Simulation summary

PBE0-D3(BJ) gives the gas-phase reaction CuCp(NH3) → CuCp + NH3 an initial-state Cu-N bond length for the ligand that is lost of 1.940 Å, a total Wiberg-Mayer bond order to the leaving ligand of 0.39, a relaxed stretching force constant of the bond being broken of 151 N/m, a Σq_Bader over the atoms of the leaving ligand, reactant state of 0.13 e and a vertical bond dissociation energy, electronic energy only of 154 kJ mol⁻¹. PBE0-D3(BJ) gives the gas-phase reaction Cu(nacnac)2 → Cu(nacnac) + nacnac (nacnac: N,N'-dimethyl-2,4-pentanediiminato) an initial-state Cu-N bond length for the ligand that is lost of 1.953 Å, a total Wiberg-Mayer bond order to the leaving ligand of 0.65, a Σq_Bader over the atoms of the leaving ligand, reactant state of -0.54 e and a vertical bond dissociation energy, electronic energy only of 365 kJ mol⁻¹.